First-principles data

Within transition-state theory on r²SCAN+rVV10, Cu/Cu(111), single adatom at a B-type step with alternating Cu and Ta edge atoms (remark: this method missed its lab check on barriers; the adatom is metastable, as it's lower once it enters or rearranges the surface; the added element's arrangement is assumed) is found to have a k_edge per path for hopping along the step foot (T = 25 °C) of 9.6 s⁻¹, a k_edge per path for hopping along the step foot (T = 100 °C) of 1900 s⁻¹, a k_edge per path for hopping along the step foot (T = 250 °C) of 820000 s⁻¹ and a k_edge per path for hopping along the step foot (T = 400 °C) of 2.4e+07 s⁻¹.